Computed values

SiC (P6$_{3}$mc), Ga_Si at the Si core of the basal-plane 90° Shockley partial dislocation, 4H polytype, Burgers vector 1/3⟨1-100⟩, line along ⟨11-20⟩, glide plane (0001), core structure: glide set, with the double-period reconstruction, one defect per 12.3 Å of line by r²SCAN (remark: not checked against measurements) => ε(+1/-1) − E$_{VBM}$,bulk at the core 0.97 eV, charge transition level ε(0/-1) in the bulk, relative to the VBM 0.13 eV
GaAs (F$\bar{4}$3m), Ga_As substitutional defect at a 30° Shockley partial with As core, Burgers vector 1/6⟨112⟩, line along ⟨110⟩, glide plane (111), core structure: glide set, with its core atoms paired along the line, one defect per 16.0 Å of line by r²SCAN (remark: not checked against measurements; includes the potential of a charged line, which depends on the cell) => ε(0/-1) − E$_{VBM}$,bulk at the core 0.25 eV, ε(-1/-2) − E$_{VBM}$,bulk at the core 0.52 eV
Si (Fd-3m), interstitial K at the 90° Shockley partial, Burgers vector 1/6⟨112⟩, line along ⟨110⟩, glide plane (111), core structure: glide set, with the double-period reconstruction, one defect per 15.4 Å of line by r²SCAN (remark: not checked against measurements) => charge transition level ε(+1/-1) in the bulk, relative to the VBM 0.56 eV
GaN (P6$_{3}$mc), tin on the gallium sublattice at a threading screw dislocation with b = [0001], pure screw, b = [0001] along its own line, minimum-energy core found, single defect in a cell 10.4 Å long along the line by r²SCAN (remark: not checked against measurements) => ε(+1/-1) − E$_{VBM}$,bulk at the core 1.97 eV